GFN1-xTB (tight binding) run on Al3P2As (C222) finished: Debye temperature derived from elastic moduli = 422.3 K
r²SCAN run on trigonal Ag₂AlLa₃ (No. 164) finished: cell volume per atom = 27.9 A^3/atom
GGA-PBEsol run on K2Li4BiAs (Pmm2) finished: bulk modulus B0 = 18 GPa
DFT-LDA run on tetragonal CdKLiS₂ (No. 119) finished: frequency of the lowest Γ-point optical mode (negative values denote imaginary frequencies) = 75.52 cm^-1